Computed values

We ran PBEsol + Boltzmann transport with a constant relaxation time on tetragonal Ba2Bi (I4/mmm) (r2SCAN structure) (remark: the same calculation in r2SCAN missed its lab check on Hall coefficients for a constant mean free path; without dispersion, so weakly bound layers or chains may lie too far apart; the mean Hall coefficient's sign depends on the scattering that is assumed; so anisotropic that a polycrystal's value can lie far from the mean) and found that its weak-field ordinary Hall coefficient at 295 K with the magnetic field along the a axis is 14.6 ×10⁻¹⁰ m³/C, its 295 K low-field ordinary Hall coefficient (B along c, electrons negative, holes positive) is -11.1 ×10⁻¹⁰ m³/C and its 295 K ordinary Hall coeff. (low field, avg. over directions, − for electrons, + for holes) is 6.04 ×10⁻¹⁰ m³/C.